| formula | symmetry | functional | remark | result |
|---|---|---|---|---|
| Ti₂BiScO₆ | R3 | SevenNet-l3i5 (machine-learned potential) | without LO-TO splitting | maximum zone-center phonon frequency (no LO-TO splitting) 498 cm-1 |
| ordered AuCl₀.₅I₀.₅ | P4mm | MACE-MPA-0+D3(BJ) (machine-learned potential) | - | atomic volume 25.2 A^3/atom |